monoclinic barium strontium tin sulfide (BaSr3SnS5) [No. 8] | r²SCAN (remark: doubtful: the cell and its end members may not have kept one structure) | energy of mixing from Sr4SnS5 and Ba4SnS5 in the I4/m structure: 9.484 meV/atom